Task: estimate the PBE result for AgCuS2 [P21/c] (-0.75% biaxial strain in the (001) plane).
Answer: longest S bond length in the first coordination shell 2.525 Å and relative change in the (001) interplanar spacing 0.831 %

Q: What does r2SCAN give for ordered PbS0.75Se0.25 [Pmmm] (-2.4% biaxial strain parallel to (001))?
A: The longest S bond length in the first coordination shell is 3.016 Å and the relative change in the (001) interplanar spacing is 1.872 %.

Q: What does r2SCAN+D3(BJ) give for ZrS3 [P21/m] (-1% biaxial strain parallel to (001))?
A: The longest S bond length in the first coordination shell is 2.702 Å and the relative change in the (001) interplanar spacing is 0.584 %.

Task: estimate the PBEsol result for Na2LiS3 [Amm2] (+1% biaxial strain in the (001) plane).
Answer: longest S bond length in the first coordination shell 2.154 Å and relative change in the (001) interplanar spacing -0.646 %

Q: What does rVV10 give for Sn4S2TeSe [Pm] (+1.2% biaxial strain in the (001) plane)?
A: The longest S bond length in the first coordination shell is 2.735 Å and the relative change in the (001) interplanar spacing is -0.833 %.

Task: estimate the PBEsol result for TaVS5 [Pm] (at 6 GPa).
Answer: longest S bond length in the first coordination shell 2.373 Å and relative volume variation -12.24 %

Q: What does r2SCAN give for ordered GeS0.25Se1.75 [C2] (+1.5% biaxial strain parallel to (010))?
A: The longest S bond length in the first coordination shell is 2.251 Å and the relative change in the (010) interplanar spacing is -0.802 %.

Task: estimate the PBE result for SnWS4 [Imma] (+1.5% biaxial strain in the (001) plane).
Answer: longest S bond length in the first coordination shell 2.701 Å and relative change in the (001) interplanar spacing -0.968 %